Simulation summary

O vacancy filled by one H in amorphous In-Ga-Zn oxide, In:Ga:Zn atomic ratio 1:3:2, defect charge +1, H bridging two Ga at 1.69 and 1.77 Å, H to nearest O 2.50 Å by r2SCAN (remark: a learned potential made the glass; this method's wavenumbers just missed their lab check) => harmonic ν_max of H 1574 cm^-1, q_Bader(H) -0.48 e
H loss from adsorbed cyclopentadienyl to give cyclo[CCHCHCHCH]* and H* on Si-terminated NbSi2(10-12) by harmonic transition-state theory on rev-vdW-DF2 (remark: this method missed its lab check on barriers; the surface itself rearranges) => common logarithm of the rate constant of the back reaction in s⁻¹ per site, at 300 °C and unit coverages 1.9
the gas-phase ion-pair formation e⁻ + Ge(OAc)2 → Ge(OAc)⁺ + OAc⁻ + e⁻ by PBE0-D3(BJ)//ωB97X-D3(BJ) (remark: not checked against measurements) => thermochemical threshold at 0 K 7.75 eV
elementary step HCOOH* → COOH* + H* on F-covered Ir(111) with 11.6 preadsorbed F atoms per nm², lateral cell area: 1.03 nm² by harmonic transition-state theory on rev-vdW-DF2 (remark: this method missed its lab check on clean surfaces' barriers; any barrier to entering the layer is left out) => log10 of the reactive uptake coefficient at 300 °C, excluding site blocking by the layer 0.0